1. a single Rh adatom at an A step (with a square microfacet), with W in every second site of its edge, of Rh(111): RPBE (remark: the same calculation in r2SCAN+rVV10 missed its lab check on metal adatoms; the added element's arrangement is assumed) adsorption energy at the step's foot, from the free atom (negative if bound) -5.216 eV
2. single adatom of Co at a step of type A (square microfacet) on Cu(111): r2SCAN+rVV10 (remark: this method missed its lab check on metal adatoms) adsorption energy at the step's foot, from the free atom (negative if bound) -3.911 eV